Calculations on ZnAlSbTe (space group R3m, no. 160) with HSE12 yield a theoretical band-gap energy of 2.27 eV.
With B3PW91, we obtain for Zn$_{3}$STe$_{2}$ (space group C222, no. 21) a theoretical largest E$_{g}$ near the Fermi energy of 1.500 eV and a theoretical energy gap between occupied and unoccupied states of 1.500 eV.
Calculations on a neutral Sc vacancy (6-fold site) in Sc6InS4 (space group P21/m) (44-atom cell) with DFT (r2SCAN) yield a mean radial displacement of the defect's first coordination shell (positive outward) of 0.003 Å and a displacement d$_{max}$ of the most displaced host atom of 0.053 Å.
Calculations on the (10$\bar{1}$0) surface of Y$_{3}$NiSn$_{5}$ (space group P$\bar{6}$2m, no. 189) (6.6 Å film) with DFT (r2SCAN) yield a surface formation energy of 0.57 J/m².
With SCAN, we obtain for a neutral tellurium vacancy (V$_\text{Te}$) in ordered SnS$_{1.5}$Te$_{0.5}$ (space group P3m1, no. 156) (24-atom cell) a DOS within ~0.4 eV of E$_{F}$ of 0.271 states/eV per atom.
With DFT (r2SCAN), we obtain for a neutral palladium vacancy (V$_\text{Pd}$) in Sc$_{4}$Pd$_{2}$Al (space group R$\bar{3}$m, no. 166) (28-atom cell) a mean radial displacement of the defect's first coordination shell (positive outward) of -0.053 Å and a displacement d$_{max}$ of the most displaced host atom of 0.455 Å.
Calculations on the (11$\bar{2}$0) surface of SnC (space group R$\bar{3}$m, no. 166) (7.1 Å film) with DFT-PBEsol yield a workfunction of 4.08 eV.
With vdW-DF3-opt2, we obtain for beryllium at the magnesium position (Be$_\text{Mg}$) in rock-salt MgSe (space group Fm$\bar{3}$m, no. 225) (1 in 27) (remark: doubtful: it includes the strain energy of another functional's geometry) a substitution energy E$_{sub}$ of 2.15 eV.
Calculations on Hf$_{2}$Pt$_{9}$Sb (space group P4/mmm, no. 123) with optB88-vdW yield a DOS within ~0.4 eV of E$_{F}$ of 0.409 states/eV per atom.
Calculations on silver at the silicon position (Ag$_\text{Si}$) in alpha-Pt$_{2}$Si (1 in 8) with PET-OMat-S (machine-learned potential) yield a substitution energy E$_{sub}$ of 2.56 eV.
Calculations on gold at the copper position (Au$_\text{Cu}$) (next to 3 In and 6 Y) in YCuIn (space group P31m, no. 157) (1 in 9) with hybrid DFT (HSE06) yield a DOS within ~0.4 eV of E$_{F}$ of 0.349 states/eV per atom.
With hybrid DFT (HSE06), we obtain for In5Ga3PAs7 (space group Pmm2) a theoretical largest E$_{g}$ near the Fermi energy of 0.644 eV and a theoretical energy gap between occupied and unoccupied states of 0.644 eV.
With optB88-vdW, we obtain for the (10$\bar{1}$0) surface of RhNiP (space group P$\bar{6}$2m, no. 189) (15.3 Å film) a theoretical band-gap energy of 0.00 eV.
Calculations on copper at the zinc position (Cu$_\text{Zn}$) in BaCaZn (space group P4/nmm, no. 129) (1 in 8) with PET-OMat-S (machine-learned potential) yield a substitution energy E$_{sub}$ of 0.53 eV.
Calculations on selenium at the phosphorus position (Se$_\text{P}$) in IrPTe (space group Pca2$_{1}$, no. 29) (1 in 8) with DFT (r2SCAN) yield a substitution energy E$_{sub}$ of 1.25 eV.
With PET-OMat-S (machine-learned potential), we obtain for the (110) surface of Sc$_{3}$BC$_{3}$ (space group P4/mmm, no. 123) (7.0 Å film) a surface formation energy of 1.10 J/m².
Calculations on NbTi$_{3}$Si$_{3}$Ge (space group Pm, no. 6) with r2SCAN+D3(BJ) yield a DOS within ~0.4 eV of E$_{F}$ of 0.534 states/eV per atom.
With TM, we obtain for a 2D sheet of MnPtSe$_{4}$ (space group C2/m, no. 12) (2 layers) (remark: not the ground state) an IP of 5.21 eV.
With DFT-PBEsol, we obtain for ordered Cd$_{0.25}$Zn$_{0.25}$Hg$_{0.5}$S$_{0.25}$Te$_{0.75}$ (space group Amm2, no. 38) a polycrystalline shear wave velocity of 1.542 km s⁻¹ and a θ$_{D}$ from elastic constants of 165.5 K.
With TM, we obtain for Y$_{4}$Ge$_{2}$N (space group I4/mmm, no. 139) a DOS within ~0.4 eV of E$_{F}$ of 0.619 states/eV per atom.
Calculations on phosphorus at the nitrogen position (P$_\text{N}$) in Ca$_{3}$GeN$_{3}$ (space group R$\bar{3}$, no. 148) (1 in 12) with DFT (r2SCAN) yield a lattice parameter a of 9.291 Å, a unit cell dimension c of 9.451 Å, a mean dopant–nearest-neighbour distance of 2.274 Å and an atomic volume change ΔΩ/Ω$_{0}$ of 5.071 %.
With DFT (r2SCAN), we obtain for Al substituting for Se (3-fold site) in Bi2Se3O10 (space group C2/c) (1 in 6) (remark: doubtful: it includes the strain energy of another functional's geometry) a substitution energy E$_{sub}$ of -3.05 eV.
Calculations on a neutral Ge vacancy in NbWGeSi3 (space group P4mm) (24-atom cell) with r2SCAN+rVV10 yield a DOS within ~0.4 eV of E$_{F}$ of 0.407 states/eV per atom.
Calculations on Sn substituting for In in Ag4InBi (space group F-43m) (1 in 4) with vdW-DF-cx (remark: doubtful: it includes the strain energy of another functional's geometry) yield a substitution energy E$_{sub}$ of -0.20 eV.
Calculations on the (100) surface of Ag$_{8}$P (space group I4/mmm, no. 139) (8.6 Å film) with DFT-PBEsol yield a workfunction of 4.51 eV.
Calculations on neutral copper in an interstitial position (Cu$_\text{i}$) in LuF$_{3}$ (space group Pm$\bar{3}$m, no. 221) (32-atom cell, Lu-rich) with r2SCAN+D3(BJ) (remark: doubtful: it includes the strain energy of another functional's geometry) yield an E$_{f}$ of 3.80 eV.
Calculations on a (110)-oriented film of RhPtPd$_{2}$Ga$_{2}$ (about 7 Å thick (on the ordered crystal's own axes), with In for the outermost Ga) with DFT-PBEsol yield an average nearest-neighbor distance of 2.522 Å, a geometric thickness (center to center of the outermost atoms) of 6.540 Å and a first-neighbor distance from a substitutional site to the film's host atoms of 2.665 Å.
Calculations on Ti$_{6}$VCrMn$_{8}$ (space group I4/mmm, no. 139) with DFT-PBEsol yield a polycrystalline shear wave velocity of 3.559 km s⁻¹ and a θ$_{D}$ from elastic constants of 514.6 K.
Calculations on Ga$_{5}$N$_{2}$As$_{2}$Sb (space group R3m, no. 160) with MACE-MPA-0 (machine-learned potential) yield a V/N of 19.4 Å3/atom.
With PET-OMat-S (machine-learned potential), we obtain for a neutral platinum antisite on the cobalt site (Pt$_\text{Co}$) in FeCo$_{2}$PtNi$_{4}$ (space group P4mm, no. 99) (32-atom cell, from the pure elements) an E$_{f}$ of -0.12 eV.
With DFT (r2SCAN), we obtain for platinum at the gold position (Pt$_\text{Au}$) (site 2 of 2) in CsAuF$_{4}$ (space group C2/m, no. 12) (1 in 4) a net spin magnetisation per cell of 1 μ_B and a maximum spin magnetic moment on a single atom of 0.575 μ_B.
With r2SCAN+SOC, we obtain for tantalum at the titanium position (Ta$_\text{Ti}$) in NiAs-type TiS (1 in 18) a DOS within ~0.4 eV of E$_{F}$ of 0.591 states/eV per atom.